Mg3As2Cl12 [P3] by HSE -> theoretical band gap 5.08 eV
TiO2(B) by HSE -> theoretical band gap 4.38 eV [lab value: band gap = 3.0 eV (TiO2 (B), n-type)]
LiMnCrF6 [P4_2nm, tetragonal] by a study of an altermagnet's splitting in HSE06 (with r²SCAN+U's k-mesh correction) -> mean altermagnetic splitting in HSE06 0.061 eV
K2CoTiO4 [I-4] by r²SCAN+U -> energy of formation -2.28 eV per atom